DFT results

Crystal & Case & Functional & Remark & Result \\
\hline
Ag_i in amorphous SiO$_{2}$ & net charge 0, mean of the cells & PBEsol on r2SCAN geometries & not checked against measurements; a learned potential made the glass & barrier to diffuse 10 Å from its lowest-energy site 0.52 eV \\
hydrogen-terminated silicon (110) with one Si-H bond per top-layer atom & etch step (*Si)(*SiH)SiF2 → the surface without it + SiF2(g) (SiF2 leaving; once the site has reacted with 1 HF), simulation cell of 1.25 nm² & HSE06-D3(BJ)//r2SCAN+rVV10 with a ωB97M-V cluster correction & not checked against measurements & reaction energy (to the adsorbed products, before desorption) 1.39 eV \\
N on O's site in amorphous Ga-Zn oxide (Ga:Zn = 1:2) & at an O site originally bonded to Ga at 1.82 Å, Zn at 1.92 Å, Zn at 1.99 Å & r2SCAN & a learned potential made the glass; not checked against measurements, and a related check on crystals missed; a single hole may be bound too weakly; one site in one model & (0/−1) thermodynamic transition level below the conduction band edge 0.50 eV; (0/−1) thermodynamic transition level above the valence band edge 1.04 eV \\
InGaZnO$_{4}$ with an amorphous structure & O atom (bonded to 2 In, 1 Ga and 1 Zn; to 1 In, 1 Ga and 1 Zn without the defect; 3.54 Å from the defect) at interstitial H (charge -1; as a hydroxyl; nearest metals Ga at 2.4 Å, In at 2.5 Å, In at 2.7 Å, In at 2.9 Å and In at 3.1 Å) & LAK on r2SCAN geometries & such values missed their lab check; a learned potential made the glass; metals trap two of the electrons, and in HSE06 such forms are almost never as stable as charge +1; includes a lasting rearrangement of the glass; the sign means little, as η is near 1 & NQCC C_Q for ¹⁷O -2.94 MHz \\
reaction SiHBrI$_{2}$(g) + e⁻ → SiHBrI⁺(g) + I⁻(g) + e⁻ & - & CCSD(T)//ωB97X-D3(BJ) & not checked against measurements & thermochemical threshold E$_{th}$(0 K) 7.49 eV \\
InGaZnO$_{4}$ (R3m) doped with beryllium to 7.7×10²⁰ atoms/cm³ (6.25% of the zinc sites) & crystal with Ga and Zn in separate layers, periodic array of neutral dopants, at the undoped r2SCAN lattice, site symmetry 3m & r2SCAN & not checked against measurements & mean NN distance d$_{NN}$ of Be 1.735 angstrom; minimum nearest-neighbour distance of Be 1.710 angstrom; largest distance from Be to a nearest neighbor 1.743 angstrom; off-site displacement of the beryllium atom 0.06 angstrom; mean NN distance d$_{NN}$ of the replaced atom (undoped host) 1.987 angstrom \\
SiBCN (amorphous, 8 at% H, model formula Si$_{28}$B$_{24}$N$_{54}$C$_{8}$H$_{10}$) & one H2O molecule, single-cell bottleneck, center-to-nearest-atom distance 2.17 Å in the pristine glass, closest approach 2.06 Å between O and H & r2SCAN on r2SCAN+rVV10 geometries & not checked against measurements; the glass is a bond-switching model; for the intact gas, which may also react with the glass; what the saddle joins is unconfirmed; the barrier is only a lower bound for its path & E$_{TS}$ − E$_{gas}$ for permeation (TS: highest point of the easiest path through the glass, gas: free-gas reference state) 0.51 eV; percolation barrier for diffusion through the glass, measured from the deepest site 1.37 eV \\
HCO* → CO* + H* on Al/Ni-terminated NiAl(110) & - & r2SCAN+rVV10//rev-vdW-DF2 & the same calculation in rev-vdW-DF2 missed its lab check & activation energy from the adsorbed reactant 0.94 eV \\
zincblende ZnO with 8.33% Ca cation substitution & zero stress, one Zn$_{44}$Ca$_{4}$O$_{48}$ special quasirandom structure (SQS) & PBEsol & the same calculation in HSE06 missed its lab check & computed band-gap energy (counting any defect levels) 0.87 eV \\
N(CH$_{3}$)$_{2}$ ligand loss from Al(N(CH$_{3}$)$_{2}$)Cl* to give AlCl* and N(CH$_{3}$)$_{2}$* on the Al-terminated γ-TiAl(110) surface & - & rev-vdW-DF2 & - & Al-N bond length in the transition state (breaking bond) 3.37 angstrom; magnitude of the TS imaginary frequency with the slab atoms held fixed 70 1/cm; net charge on the adsorbate at the saddle point (Bader partitioning) -1.11 e; ΔE$_{ZPE}$‡ for the forward reaction -0.04 eV \\
α-cristobalite SiO$_{2}$(101) surface with 2.4 trimethylsiloxy groups/nm² and 2.4 OH/nm² & etch step (*O)Si(CH3)3 + HBr(g) → (*O)SiBr(CH3)2 + CH4(g) (HBr replacing CH3), surface area of 1.63 nm² per cell & transition-state theory on rev-vdW-DF2//r2SCAN+rVV10 & r2SCAN+rVV10 missed its lab check on barriers & log10 of the reaction rate per free site (s⁻¹) from the gas at 1 Torr and 25 °C -16.4; log10 of the reaction rate per free site (s⁻¹) from the gas at 1 Torr and 250 °C -8.3; log10 of the reaction rate per free site (s⁻¹) from the gas at 1 Torr and 600 °C -3.9; common logarithm of the elementary-step rate constant in s⁻¹ at 25 °C, referenced to the adsorbed state -10.3; common logarithm of the elementary-step rate constant in s⁻¹ at 250 °C, referenced to the adsorbed state -0.5; common logarithm of the elementary-step rate constant in s⁻¹ at 600 °C, referenced to the adsorbed state 4.7 \\
α-alumina & (C$_{\mathrm{Al}}$–Cl$_{\mathrm{O}}$) defect complex, net charge +2 e & r2SCAN & - & atoms-in-molecules (AIM) charge of one aluminum atom 4.2 Å from the defect's center 2.49 e; ⟨q$_{Bader}$⟩ over 2 O atoms at 4.3 Å from the defect centre -1.69 e; atoms-in-molecules (AIM) charge of one oxygen atom 4.5 Å from the defect's center -1.69 e \\
free-electron attachment to gas-phase V(SH) producing the atomic vanadium anion and neutral SH & - & CCSD(T)//ωB97X-D3(BJ) & not checked against measurements & thermochemical threshold E$_{th}$(0 K) 2.67 eV \\
silicon-doped wurtzite AlN (6.25% of the cation sites) with 2.08% compensating cation vacancies & (0001)-oriented film at -1% biaxial strain, single Al$_{44}$Si$_{3}$N$_{48}$ special quasirandom structure & r2SCAN+rVV10 & - & effective coordination of Al atoms 4.0; mean bond length at Al sites 1.876 angstrom; effective coordination of Si atoms 3.9; mean bond length at Si sites 1.756 angstrom; effective coordination of N atoms 3.9; mean bond length at N sites 1.866 angstrom \\
clean W(110) & reaction Hf(OtBu)4 → Hf(OtBu)3* + OtBu* (Hf(OtBu)4 = tetrakis(tert-butoxo)hafnium) at a full inhibitor layer of bis(dimethylamino)dimethylsilane (bound by SiMe2(NMe2)2 → SiC4H12N* + C2H6N*; 1.3 per nm²), cell footprint 1.48 nm², gas pressure set to 10 Pa & transition-state theory on optB88-vdW//r2SCAN+rVV10 & not checked against measurements; from a constrained structure, not a true saddle; the inhibitors move aside, over an unknown barrier; with estimated vibrations & log10 of the first-order rate constant for reaction of the adsorbed species, in s⁻¹, at 250 °C -21.1 \\
gaseous MeCN & name: acetonitrile & ωB97X-D3(BJ) & - & net charge on the CH$_{3}$ group from Hirshfeld population analysis 0.18 e; Hirshfeld charge on the C atom not bonded to H 0.07 e; Hirshfeld charge q(N) -0.25 e \\